{"formula": "Mo3Cr", "sg": "P4/mmm", "case": "Nb-on-Mo substitution (14-fold site), 1 out of 24", "xc": "OFR2", "electronic density of states near the Fermi level (within about 0.4 eV) [states/eV per atom]": 0.681}
{"formula": "infinite-layer CaCuO2", "case": "Mg-on-Cu substitution, with 25% magnesium", "xc": "LDA", "electronic density of states near the Fermi level (within about 0.4 eV) [states/eV per atom]": 0.151}
{"formula": "Sn7Ge2Si5", "sg": "Imm2", "case": "Ga-on-Sn substitution (site 6 of 7), 1 out of 14", "xc": "r²SCAN", "electronic density of states near the Fermi level (within about 0.4 eV) [states/eV per atom]": 0.122}
{"formula": "Zr3N2", "sg": "R-3c", "case": "Pb substituting for Zr, 16.7% Pb", "xc": "PBEsol", "electronic density of states near the Fermi level (within about 0.4 eV) [states/eV per atom]": 0.409}
{"formula": "CaV3Sb4", "sg": "Fmmm", "xc": "LDA", "electronic density of states near the Fermi level (within about 0.4 eV) [states/eV per atom]": 0.817}
{"formula": "4Hc-tantalum diselenide", "sg": "P63mc", "case": "Si-on-Se substitution (site 2 of 4), with 12.5% silicon", "xc": "HSEsol", "electronic density of states near the Fermi level (within about 0.4 eV) [states/eV per atom]": 0.493}
{"formula": "MoPd2Au2", "sg": "P-3m1", "xc": "PBEsol", "electronic density of states near the Fermi level (within about 0.4 eV) [states/eV per atom]": 0.723}
{"formula": "MoWSe6", "sg": "Amm2", "xc": "rSCAN", "electronic density of states near the Fermi level (within about 0.4 eV) [states/eV per atom]": 0.481}